Calculated properties

formula & case & functional & remark & result \\
\hline
clean (100) surface of silicon with p(2×2) ordering of buckled dimers & Al atom (in CH3AlCl; bonded to C and Cl, and to 2 Si of the surface) of reacted AlMe2Cl (split into CH3AlCl (on Si) and CH3 (on Si)), adsorbed at a surface density of 0.85 × 10¹⁴ per cm² & PBEsol ΔSCF on r2SCAN+rVV10 geometries & not checked against measurements; other products may be lower & core-level Al 2p3/2 binding-energy shift (relative to Al bonded to 2 C and Cl in gaseous AlMe2Cl) -2.57 eV \\
clean CoSi$_2$(111) surface with Si–Co–Si trilayer termination & Al atom (in CH3AlCl; bonded to C and Cl, and to Co and 2 Si of the surface) of reacted AlMe2Cl (split into CH3AlCl (on Co and Si) and CH3 (on Si)), adsorbed at a surface density of 0.91 × 10¹⁴ per cm² & PBEsol ΔSCF on r2SCAN+rVV10 geometries & not checked against measurements; other products may be lower & core-level Al 2p3/2 binding-energy shift (relative to Al bonded to 2 C and Cl in gaseous AlMe2Cl, after adding the adsorbate-free surface's work function) -2.00 eV \\
amorphous Al2O3 with 7.2 F per nm² & surface Al atom (bonded to F and 4 O, and to N of the adsorbate; 1.7 Å below the adsorbate-free surface's top heavy atom) beside intact adsorbed pyridine, coverage 0.90 per nm² & PBEsol ΔSCF on r2SCAN+rVV10 geometries & its lab check passed, but had no case like this; one small patch, and a learned potential made the glass; the surface is metastable, as it has a lower form & core-level Al 2p3/2 binding-energy shift (relative to the substrate's own line) 0.29 eV \\
bare RuAl (110) substrate & surface Al atom (bonded to 6 Ru and 4 Al, and to Cl of the adsorbate; level with the adsorbate-free surface's top heavy atom) beside reacted TiCl4 (split into Cl3Ti (on Al and Ru) and Cl (on Al and Ru)), adsorbed at a surface density of 1.00 × 10¹⁴ per cm² & PBEsol ΔSCF on r2SCAN+rVV10 geometries & its lab check passed, but had no case like this; other products may be lower & core-level Al 2p3/2 binding-energy shift (relative to the substrate's own line) 0.77 eV \\
bare NiAl(110) & surface Al atom (bonded to 6 Ni and 2 Al, and to 2 F of the adsorbate; 0.3 Å above the adsorbate-free surface's top heavy atom) beside reacted F2 (split into 2 × F (on Al)), coverage 1.08 per nm² & r2SCAN ΔSCF on r2SCAN+rVV10 geometries & its lab check passed, but had no case like this; other products may be lower & core-level Al 2p3/2 binding-energy shift (relative to the substrate's own line) 1.20 eV; initial-state part of the Al 2p3/2 shift (relative to the substrate's own line) 1.09 eV; final-state (screening) part of the Al 2p3/2 shift (relative to the substrate's own line) 0.11 eV \\
bare AlN (10$\bar{1}$0) substrate & surface Al atom (bonded to 3 N and H; 0.1 Å below the adsorbate-free surface's top heavy atom) beside reacted SiHMe3 (split into C2H7Si (on Al and N) and CH3 (on Al)), adsorbed at a surface density of 1.08 × 10¹⁴ per cm² & r2SCAN ΔSCF on r2SCAN+rVV10 geometries & its lab check passed, but had no case like this; other products may be lower & core-level Al 2p3/2 binding-energy shift (relative to the substrate's own line) 0.39 eV; initial-state part of the Al 2p3/2 shift (relative to the substrate's own line) 0.29 eV; final-state (screening) part of the Al 2p3/2 shift (relative to the substrate's own line) 0.10 eV \\
SiO$_2$(101) (α-cristobalite, single SiOH: 4.9 nm⁻²) & Al atom (in AlClH2N; bonded to N and Cl, and to 2 O of the surface) of the adsorbed product of the step O-AlCl2* + NH3 → O-AlCl(NH2)* + HCl (earlier: AlCl3 monomer binds at O-H and loses Cl as HCl), adsorbed at a surface density of 0.61 × 10¹⁴ per cm² & PBEsol ΔSCF on r2SCAN+rVV10 geometries & not checked against measurements; the product may have lower forms & core-level Al 2p3/2 binding-energy shift (relative to Al bonded to 3 Cl in gaseous AlCl3) -2.03 eV \\
Si$_3$N$_4$(0001) (β phase, NH$_2$: 6.0 nm⁻², NH: 6.0 nm⁻²) & Al atom (in CH5AlN; bonded to N and C, and to 3 N of the surface) of the adsorbed product of the step N-AlMe2* + NH3 → N-AlMe(NH2)* + CH4 (earlier: AlMe3 monomer binds at N-H and loses Me as CH4), adsorbed at a surface density of 0.67 × 10¹⁴ per cm² & r2SCAN ΔSCF on r2SCAN+rVV10 geometries & not checked against measurements; the product may have lower forms & core-level Al 2p3/2 binding-energy shift (relative to Al bonded to 3 C in gaseous AlMe3) -2.29 eV; initial-state part of the Al 2p3/2 shift (relative to Al bonded to 3 C in gaseous AlMe3) -0.86 eV; final-state (screening) part of the Al 2p3/2 shift (relative to Al bonded to 3 C in gaseous AlMe3) -1.43 eV \\
gaseous tris(tert-butyl)aluminium (Al(tBu)3) & Al atom (bonded to 3 C), isolated, in vacuum & HSE06 ΔSCF on r2SCAN+rVV10 geometries & its lab check passed, but lacked some of these elements & core-level Al 2p3/2 binding-energy shift (relative to Al bonded to 3 Cl in gaseous AlCl3) -3.99 eV \\